Simulation summary

With DD-PBE0 on HSE06 geometries, we obtain for Ga on Ti's site next to interstitial H in rutile TiO2 in P42/mnm (charge -1, spin 1/2, about C1 symmetry, nucleus: Ga with 6 O at 1.94 to 2.03 Å, part of the defect, 3.5 Å from the atom with the most spin) a ⁶⁹Ga quadrupole coupling constant of -9.66 MHz and an integrated spin magnetization in the atom's Voronoi volume of 0.000 electrons.

Calculations on H2* on Cl-precovered Ir(111), 7.8 Cl nm⁻² (A = 1.03 nm²) with RPBE//rev-vdW-DF2 (remark: the search may have missed a lower arrangement of the layer; a rough estimate, and no saddle) yield a molecular penetration barrier of the covering layer, gas-phase reference of 0.48 eV.